Computed values

antiperovskite Ca3SnO (Pm-3m); r²SCAN+rVV10; surface energy of the lowest termination of (001): 1.13 J/m²
LiTa3Os4 (I4/mmm), face: (0 0 1); DFT (r2SCAN); surface energy of the lowest termination of (001): 2.14 J/m²; work function of the lowest termination of (001): 3.19 eV